DFT results

When the reaction AsH3(g) + Cl* → AsH2* + HCl(g) (exchange with a surface group; the two bonds swap partners) at a surface Si atom on Cl-covered Si(001)-2×1 (2.36 nm² cell) is calculated with transition-state theory on HSE06-D3(BJ)//r2SCAN+rVV10 with a ωB97M-V cluster correction (remark: not checked against measurements), the log10 of the gas-surface reaction rate per available site (s⁻¹) at a reactant partial pressure of 1 Torr and 400 °C is -6.0, the log10 of the gas-surface reaction rate per available site (s⁻¹) at a reactant partial pressure of 1 Torr and 600 °C is -3.9, the log10 of the gas-surface reaction rate per available site (s⁻¹) at a reactant partial pressure of 1 Torr and 800 °C is -2.6 and the log10 of the gas-surface reaction rate per available site (s⁻¹) at a reactant partial pressure of 1 Torr and 1000 °C is -1.6.